Computed values

tetragonal NaMg2AlTe4 (sodium magnesium aluminum telluride) (space group #82) / HSEsol / ΔH_f -0.9 eV per atom